Calculated properties

* tetragonal ordered MgS0.5Te0.5 (I-42d), (110) surface, 6.4 Å thick layer: TPSS E_vac − E_CBM 3.02 eV
* monoclinic Ga2SSeTe (Cm), (010) surface, 5.8 Å thick layer: HISS E_vac − E_CBM 3.81 eV